DFT results

When K$_2$GaSbSe$_4$ (space group C2) is calculated with r2SCAN, the formation energy from the elements is -0.88 eV/atom.
We ran r2SCAN+rVV10 on KAu$_2$Cd$_3$Sb (space group P4/nmm) and found that its minimum directional plasma frequency is 1.36 eV, its ω$_p$ (maximum over directions) is 5.10 eV, its root mean square Fermi velocity is 8.69 10⁵ m/s, its ρ$_{0λ}$ is 26.3 10⁻¹⁶ Ω m², its resistivity–mean free path product along the most favorable axis is 18.7 10⁻¹⁶ Ω m² and its resistivity × electron MFP, worst axis is 137.8 10⁻¹⁶ Ω m².